Cu2Ni2O5 [P-1] by r²SCAN+U → volume 9.7 Å³/atom
(151) YNi2Pd4 surface [Cmmm, no. 65] by GGA-PBEsol → work function 4.35 eV
Ti2Co2H [Cmce] by a learned potential, at 300 K with vibrations, on a structure that the potential relaxed and DFT didn't → volume at 300 K with vibrations by a learned potential 11.08 Å³ per atom
(101) Zn2Ge5(NH2)4S10 surface [I-4, no. 82] by r²SCAN (remark: may be polar) → surface energy 0.21 J/m2
Nb3InBi [I4mm, no. 107] by r²SCAN+rVV10 → density 8.99 g/cm³, energy above competing phases 131 meV/atom, cohesive energy 5.07 eV/atom, states at Fermi level 0.55 per eV per atom
Co(H2PO2)Cl·H2O [Pbca] by the RPA on the spins' coupling (on r²SCAN+U's orbitals) (remark: too small to rank the orders) → lead of parallel spins by the RPA -3 meV per magnetic atom
Ba4TiIr2O12 [R-3m, no. 166] by r²SCAN → gain of a spin spiral over the lowest collinear order 0.6 meV per magnetic atom, period of the spin spiral 23 Å, angle from collinear of the spiral's nearest spins that turn 45 °, twist of the spin spiral 156 ° per nm
Ba8Ta7O24 [P3m1, no. 156] by r²SCAN → shear modulus 62 GPa, Young's modulus 160 GPa
Al4Si3 [P-4m2, no. 115] by r²SCAN → density 2.42 g/cm³, energy above competing phases 91 meV/atom, cohesive energy 3.96 eV/atom, states at Fermi level 0.27 per eV per atom
CuTaWO7 [P1, no. 1] by r²SCAN+rVV10 → volume 12.8 Å³/atom
BaMg3Cd2Bi4 [P-3m1, no. 164] by r²SCAN+rVV10 → formation energy -0.43 eV/atom
RuO2(NO2)(NO3) [P-1, no. 2] by r²SCAN+rVV10 → net magnetic moment 0.00 μB/atom